Measurements on Ag (Fm-3m) find a transverse speed of sound of 1.6 km/s (isotropic) and a Debye temperature of 215 K (fcc, 298 K). With PBEsol, we obtain for face-centered cubic Ag a transverse speed of sound in a polycrystal of 1.809 km/s and an elastic Debye temperature of 237.6 K.
With MACE-MPA-0 (machine-learned potential), we obtain for Ge2IrLaMg (space group #22) (F222 atomic arrangement) a transverse speed of sound in a polycrystal of 2.392 km/s and an elastic Debye temperature of 292.0 K.
Calculations on Yb2CN2Cl2 (space group C2/m) with r²SCAN yield a transverse speed of sound in a polycrystal of 2.150 km/s and an elastic Debye temperature of 277.2 K.
Calculations on CoNbRu3Ti3 (space group #99) with r²SCAN yield a transverse speed of sound in a polycrystal of 3.435 km/s and an elastic Debye temperature of 468.4 K.
Calculations on CaLaInSn (space group Amm2) with HSE06 yield a transverse speed of sound in a polycrystal of 2.276 km/s and an elastic Debye temperature of 237.6 K.
With PBEsol, we obtain for AgS2Y (space group #12) a transverse speed of sound in a polycrystal of 2.150 km/s and an elastic Debye temperature of 255.2 K.
With SevenNet-0 (machine-learned potential), we obtain for AlCuTe4Zn2 (space group #40) a transverse speed of sound in a polycrystal of 1.756 km/s and an elastic Debye temperature of 191.7 K.
Calculations on Co4Hf5Mo (space group #123) with r²SCAN yield a transverse speed of sound in a polycrystal of 2.487 km/s and an elastic Debye temperature of 325.2 K.
Calculations on TaCoSi (space group Cmcm) with PBEsol yield a transverse speed of sound in a polycrystal of 3.569 km/s and an elastic Debye temperature of 502.1 K.
Calculations on FeIn3Ir4 (space group #123) (at the lattice parameters of FeIr4Al3) with PBEsol yield a transverse speed of sound in a polycrystal of 2.112 km/s and an elastic Debye temperature of 300.9 K.
With PBEsol, we obtain for NaSe (space group #64) a transverse speed of sound in a polycrystal of 1.643 km/s and an elastic Debye temperature of 191.2 K.
Calculations on TaNb2Si6 (space group I212121) (I212121 order with 67% unlike pairs) with PET-MAD-S 1.6 (machine-learned potential) yield a transverse speed of sound in a polycrystal of 4.581 km/s and an elastic Debye temperature of 616.2 K.
Calculations on Cu2SiS2Te (space group Imm2) with PBEsol yield a transverse speed of sound in a polycrystal of 2.630 km/s and an elastic Debye temperature of 324.2 K.
Calculations on AuSnSr2 (space group #38) (at the lattice parameters of Sr2AuAl) with r²SCAN yield a transverse speed of sound in a polycrystal of 1.408 km/s and an elastic Debye temperature of 149.1 K.
With WC, we obtain for CuV2 (space group #69) a transverse speed of sound in a polycrystal of 2.834 km/s and an elastic Debye temperature of 409.4 K.
With PET-OMat-S (machine-learned potential), we obtain for AgCuGeHgTe4 (space group #1) a transverse speed of sound in a polycrystal of 1.310 km/s and an elastic Debye temperature of 139.3 K.
With PBEsol, we obtain for ScAuSn (space group P63/mmc) a transverse speed of sound in a polycrystal of 1.518 km/s and an elastic Debye temperature of 187.5 K.
With MACE-MPA-0 (machine-learned potential), we obtain for CoGaRuTa (space group #215) a transverse speed of sound in a polycrystal of 2.791 km/s and an elastic Debye temperature of 386.8 K.
Calculations on Rb2GeSb2 (space group Ibam) with PBEsol yield a transverse speed of sound in a polycrystal of 1.201 km/s and an elastic Debye temperature of 118.1 K.
With r²SCAN, we obtain for Cd4SSe3 (space group Pmm2) a transverse speed of sound in a polycrystal of 1.714 km/s and an elastic Debye temperature of 189.5 K.
With vdW-DF2, we obtain for AsBe2P3Sn2 (space group #5) a transverse speed of sound in a polycrystal of 3.356 km/s and an elastic Debye temperature of 393.2 K.
Calculations on AgPd (space group #11) with r²SCAN yield a transverse speed of sound in a polycrystal of 1.918 km/s and an elastic Debye temperature of 255.1 K.
Calculations on La2AsSb (space group Imma) with PET-OMAD-S (machine-learned potential) yield a transverse speed of sound in a polycrystal of 1.454 km/s and an elastic Debye temperature of 155.2 K.
Calculations on Al4BP5 (space group #119) with r²SCAN yield a transverse speed of sound in a polycrystal of 4.917 km/s and an elastic Debye temperature of 613.2 K.